Calculated properties

Q: What does transition-state theory on r²SCAN+rVV10 give for the reaction MoO2Cl2 → MoO2Cl* + Cl* at a full inhibitor layer of aniline (bound by aniline → C6H6N* + ½ H2; 1.9 per nm²) on Ru(0001) (clean surface) (supercell area 1.57 nm², p_gas = 10 Pa) (remark: not checked against measurements; an upper limit; with estimated vibrations)?
A: The lg(r_net / s⁻¹) per site, competing pathways excluded, T = 250 °C is 4.2, the lg(r_net / s⁻¹) per site, competing pathways excluded, T = 400 °C is 4.2 and the lg(r_net / s⁻¹) per site, competing pathways excluded, T = 550 °C is 4.1.

Task: estimate the ωB97M-V//PBE0-D3(BJ) result for the gas-phase reaction Ti(OH)(OMe)3 → Ti(OMe)3 + OH (remark: not checked against measurements).
Answer: bond strength as the dissociation enthalpy at T = 298 K 424.2 kJ/mol, reaction free energy at 298 K and 1 bar 372 kJ/mol, reaction free energy at 500 K and 1 bar 336 kJ/mol and reaction free energy at 700 K and 1 bar 300 kJ/mol

Task: estimate the transition-state theory with Eckart tunneling on PBE0-D3(BJ)//ωB97X-D3(BJ) result for the gas-phase abstraction TiBr4 + CH3 → TiBr3 + CH3Br (remark: not checked against measurements).
Answer: log10 rate constant (cm3 molecule-1 s-1, 100 °C, high-P limit) -14.2, log10 rate constant (cm3 molecule-1 s-1, 200 °C, high-P limit) -13.7, log10 rate constant (cm3 molecule-1 s-1, 300 °C, high-P limit) -13.3 and log10 rate constant (cm3 molecule-1 s-1, 400 °C, high-P limit) -13.1

Q: What does r²SCAN with HSE06 band edges give for N_{O} in cubic CeO2 (remark: this method missed its lab check on levels)?
A: The ZPL position for electron capture by a center of charge 0 is 2.17 eV, the Franck–Condon relaxation energy on electron trapping by the 0 charge state is 0.59 eV, the average phonon energy for electron capture in charge state 0 is 43 meV, the lower-bound Huang-Rhys factor for capture of an electron by the defect with charge 0 is 13.7, the classical electron capture barrier for charge state 0 is 1.07 eV and the luminescence band width at 300 K for capture of an electron by the defect with charge 0 is 0.45 eV.

Q: What does RPBE//rev-vdW-DF2 give for HCl_ads + O_ads → OH_ads + Cl_ads on silicon-terminated IrSi(011) (indexed with b < a < c)?
A: The activation energy relative to the separately adsorbed reactants is 0.10 eV.

Task: estimate the rev-vdW-DF2 result for CH2 adsorbed on Ir(211) (remark: this method missed its lab check).
Answer: formation energy with CH4(g) and H2(g) as reference states 0.08 eV

Task: estimate the r2SCAN result for CsCl-type RhBe.
Answer: cell length a 2.765 angstrom
Experimentally, it has a = 2.74 Å (B2).

Q: What does PBEsol give for the interfacial carbon interstitial in coincidence-matched CoSi2(111)/Ru(0001) with the CoSi2 slab terminated by Si (1 solute per 0.86 nm², 7:13 surface unit cell match, twist angle 5.2°, Ru strain 2% and 2%) (remark: the same calculation in r2SCAN missed its lab check; an idealized interface, with no sites tried inside the Ru; the conductor would break within itself first)?
A: The solute-induced change in the work of separation per solute atom in the Rice-Wang model, solute on the Ru side after fracture (negative = embrittling) is -0.47 eV.

Q: What does HSE06 on r²SCAN geometries give for an In atom (neighbours O at 2.14, 2.15, 2.20, 2.20, 2.35 and 2.59 Å; nearest metal Ga at 3.00 Å; 5.25 Å from the defect) at an O vacancy (charge +1; the missing O was bonded to 2 Ga and 1 Zn; nearest metals Ga at 1.7 Å, Ga at 1.8 Å, Zn at 3.3 Å, Ga at 3.9 Å and In at 3.9 Å) in low-density a-InGaZnO4 (ρ = 5.24 g/cm³) (remark: a learned potential made the glass; this form is never the stable one in HSE06)?
A: The s-like net spin within the atom's PAW radius is 0.001 electrons, the p-electron spin moment of the atom within its PAW sphere is 0.001 electrons and the n_d↑ − n_d↓ in the atom's PAW sphere is 0.001 electrons.

Task: estimate the r2SCAN result for the IDB* configuration of the (10-10) inversion domain boundary in InN (space group P63mc, #186) (electron concentration 2×10²⁰ cm⁻³).
Answer: dilatation normal to the fault plane 0.059 angstrom

Task: estimate the r²SCAN on r²SCAN+rVV10 geometries result for an N atom (bonded to 2 C and Zr, and to Hf of the surface) of intact adsorbed Zr(NMe2)4 on amorphous HfO2 with 6.7 OH per nm² (coverage 0.84 per nm²) (remark: one small patch, and a learned potential made the glass; at best metastable, as a reacted form is lower; a bond of the surface opens).
Answer: N Bader charge (ground state) -1.28 e, Bader atomic charge q(N) in the core-hole final state, hole charge counted -1.22 e and screening electrons gained by the adsorbate with the core hole (Bader count, which overstates charge transfer) 0.16

Task: estimate the ωB97M-V//ωB97X-D3(BJ) result for gaseous Ge(OMe) (name: methoxogermanium) (remark: not checked against measurements).
Answer: vertical ionization potential 6.83 eV, adiabatic IP 6.41 eV, vertical electron affinity 0.43 eV, electron affinity E(optimized neutral) − E(optimized anion) 0.62 eV and VDE of the anion 0.75 eV